Task: estimate the HSE06 with spin–orbit coupling result for conduction electrons in RhInSr3O6 (R-3c).
Answer: thermoelectric power at 300 K and a carrier density of 1e+18 cm⁻³ -382 μV/K, thermoelectric power at 300 K and a carrier density of 1e+19 cm⁻³ -194 μV/K and thermoelectric power at 300 K and a carrier density of 1e+20 cm⁻³ -59 μV/K

Q: What does r2SCAN with spin–orbit coupling give for hole-type charge carriers in antiperovskite BiMg3N (remark: The undoped crystal's own electrons and holes change the coefficient by 10 μV/K or more up to 10¹⁸ per cm³ at 900 K, and the second set's often at heavier doping and lower temperature too. Those values hang on the gap, and on giving electrons and holes the same relaxation time. r2SCAN usually makes a gap too narrow. HSE06 gives these bands a gap of 0.80 eV)?
A: The thermoelectric power at 300 K and a carrier density of 1e+18 cm⁻³ is 385 μV/K, the thermoelectric power at 300 K and a carrier density of 1e+19 cm⁻³ is 196 μV/K and the thermoelectric power at 300 K and a carrier density of 1e+20 cm⁻³ is 64 μV/K.